Simulation summary

BiSb3SeTe5 [R3m, no. 160] by r2SCAN+D4 (remark: doubtful: the gap is so narrow that the bands may be inverted) → hole mass (harmonic mean over directions) 0.039 m_e
defect chalcopyrite ZnGa2Se4 [I-4, no. 82] by optB88-vdW → hole mass (harmonic mean over directions) 0.275 m_e